Q: What does ωB97M-V/C-PCM//B3LYP-D4 give for HCl attack on a GaF2(H2O)-OGa(OH)2(H2O) cluster representing Ga2O3 with Ga–O bond rupture in aqueous medium (3 further explicit waters, etchant at 1 mol/L, its parts already together, a path on which the metal first binds the new group) (remark: this method missed its lab check; includes the metal's uptake of water; the metal may hold too few waters; forms with a further bridge, which can be much lower, were left out)?
A: The Gibbs energy of the reactant complex relative to the separated reactants (25 °C) is -71.9 kJ/mol, the Gibbs energy of the first transition state relative to the separated reactants (Ga-Cl forms, 25 °C) is -24.7 kJ/mol, the Gibbs energy of the intermediate relative to the separated reactants (with the bond whole and a new group other than water on the metal, 25 °C) is -78.6 kJ/mol and the Gibbs energy of the second transition state relative to the separated reactants (Ga-O breaks, 25 °C) is -41.1 kJ/mol.

Q: What does ωB97M-V/C-PCM//B3LYP-D4 give for Ti–N bond cleavage in Ti(OH)3-NHTi(OH)3 (a cluster model of an oxidized titanium nitride surface) by HCl in aqueous solution (3 further explicit waters, etchant at 1 mol/L, its parts already together, a path on which the metal first binds the new group) (remark: this method missed its lab check; includes the metal's uptake of water; the metal may hold too few waters; forms with a further bridge, which can be much lower, were left out)?
A: The Gibbs energy of the reactant complex relative to the separated reactants (25 °C) is -81.6 kJ/mol, the Gibbs energy of the intermediate relative to the separated reactants (with the bond whole and a new group other than water on the metal, 25 °C) is -84.3 kJ/mol and the Gibbs energy of the product complex relative to the separated reactants (25 °C) is -136.4 kJ/mol.

Task: estimate the r2SCAN-D4/SMD//B3LYP-D4 result for HF2⁻ attack on a Hf(OH)3-OHf(OH)3 cluster representing HfO2 with Hf–O bond rupture in aqueous medium (6 further explicit waters, etchant at 1 mol/L, a path on which the metal first binds the new group) (remark: this method missed its lab check; includes the metal's uptake of water; the metal may hold too few waters; forms with a further bridge, which can be much lower, were left out).
Answer: Gibbs energy of the reactant complex relative to the separated reactants (25 °C) -124.9 kJ/mol, Gibbs energy of the first transition state relative to the separated reactants (Hf-F forms, 25 °C) -93.7 kJ/mol, Gibbs energy of the first intermediate relative to the separated reactants (with the bond whole and a new group other than water on the metal, 25 °C) -144.5 kJ/mol, Gibbs energy of the second transition state relative to the separated reactants (Hf-F forms, 25 °C) -121.1 kJ/mol, Gibbs energy of the second intermediate relative to the separated reactants (with the bond whole and a new group other than water on the metal, 25 °C) -179.0 kJ/mol and Gibbs energy of the third transition state relative to the separated reactants (Hf-O breaks, 25 °C) -126.8 kJ/mol

Task: estimate the DLPNO-CCSD(T)/CBS//B3LYP-D4 plus ωB97M-V/SMD solvation result for aqueous H2O2 oxidation of SiF3-CH2SiH3 at its Si-C bond (cluster model of SiC or SiCO) (3 further explicit waters, etchant at 1 mol/L, multistep oxidation) (remark: this method missed its lab check).
Answer: Gibbs energy of the reactant complex relative to the separated reactants (25 °C) 35.7 kJ/mol, Gibbs energy of the intermediate relative to the separated reactants (adduct, 25 °C) 63.8 kJ/mol, Gibbs energy of the second transition state relative to the separated reactants (Si-O forms, C-O forms, Si-C breaks, O-O breaks and H transfer, 25 °C) 128.6 kJ/mol and Gibbs energy of the product complex relative to the separated reactants (25 °C) -274.2 kJ/mol

Q: What does r2SCAN-D4/SMD//B3LYP-D4 give for the splitting of the silicon model compound Si(SiH3)(OH)2-SiH3 at the Si-Si bond by HF in water (no further explicit waters, etchant at 1 mol/L, direct path with no adduct) (remark: this method missed its lab check)?
A: The Gibbs energy of the reactant complex relative to the separated reactants (25 °C) is 1.4 kJ/mol, the Gibbs energy of the transition state relative to the separated reactants (Si-F forms, Si-Si breaks and H transfer, 25 °C) is 132.9 kJ/mol and the Gibbs energy of the product complex relative to the separated reactants (25 °C) is -134.6 kJ/mol.

Q: What does r2SCAN-D4/SMD//B3LYP-D4 give for H3PO4 attack on an AlCl2(H2O)-PH2 cluster representing AlP with Al–P bond rupture in aqueous medium (3 further explicit waters, etchant at 1 mol/L, a path on which the metal first binds the new group) (remark: this method missed its lab check; includes the metal's uptake of water; the metal may hold too few waters)?
A: The Gibbs energy of the reactant complex relative to the separated reactants (25 °C) is -8.8 kJ/mol, the Gibbs energy of the first transition state relative to the separated reactants (H transfer, 25 °C) is -6.8 kJ/mol, the Gibbs energy of the first intermediate relative to the separated reactants (with the bond whole and no new group other than water on the metal, 25 °C) is -81.4 kJ/mol, the Gibbs energy of the second intermediate relative to the separated reactants (with the bond whole and a new group other than water on the metal, 25 °C) is -56.4 kJ/mol, the Gibbs energy of the third transition state relative to the separated reactants (H transfer, 25 °C) is -58.6 kJ/mol and the Gibbs energy of the third intermediate relative to the separated reactants (with the bond whole and a new group other than water on the metal, 25 °C) is -99.7 kJ/mol.

Q: What does PBE0-D3(BJ)/SMD//B3LYP-D4 give for the aqueous cleavage of the Ge-Ge bond of GeH2(GeH3)-GeH3 (a cluster model of germanium) by OH⁻ (4 further explicit waters, etchant at 1 mol/L, direct path with no adduct) (remark: this method missed its lab check)?
A: The Gibbs energy of the reactant complex relative to the separated reactants (25 °C) is 27.8 kJ/mol, the Gibbs energy of the first transition state relative to the separated reactants (Ge-O forms and Ge-Ge breaks, 25 °C) is 99.9 kJ/mol, the Gibbs energy of the intermediate relative to the separated reactants (with the bond broken and a new group on the center, 25 °C) is 88.9 kJ/mol, the Gibbs energy of the second transition state relative to the separated reactants (H transfer, 25 °C) is 105.9 kJ/mol and the Gibbs energy of the product complex relative to the separated reactants (25 °C) is 44.2 kJ/mol.

Task: estimate the DLPNO-CCSD(T)/CBS//B3LYP-D4 plus ωB97M-V/SMD solvation result for the splitting of the silicon model compound Si(SiH3)2(OH)-SiH3 at the Si-Si bond by NH3 in water (3 further explicit waters, etchant at 1 mol/L, associative path) (remark: this method missed its lab check).
Answer: Gibbs energy of the reactant complex relative to the separated reactants (25 °C) 21.8 kJ/mol, Gibbs energy of the first intermediate relative to the separated reactants (adduct, 25 °C) 63.3 kJ/mol, Gibbs energy of the second intermediate relative to the separated reactants (with the bond broken and a new group on the center, 25 °C) 118.0 kJ/mol, Gibbs energy of the third transition state relative to the separated reactants (H transfer, 25 °C) 117.3 kJ/mol and Gibbs energy of the product complex relative to the separated reactants (25 °C) -23.6 kJ/mol